{"formula": "CS2", "sg": "Pa-3", "case": "at 1.5 GPa", "xc": "HSE06+D3(BJ)", "calculated smallest direct gap [eV]": 3.912, "enthalpy relative to the Pnma structure [meV/atom]": 9.03}